First-principles data

We ran rev-vdW-DF2 on the reaction Mo(CH2CHCH2)Cp(CO)2* → Mo(CH2CHCH2)(CO)2* + (Cp)* on Mo(321) (remark: the barrier may be far too high, as the path may not begin at the reactant's lowest pose) and found that its Mo-C distance in the transition state (breaking bond) is 3.35 Å, its magnitude of the transition state's imaginary frequency (rigid slab) is 84 cm-1, its net Bader charge on the adsorbate in the transition state is -2.96 e and its zero-point correction to the forward barrier is 0.02 eV.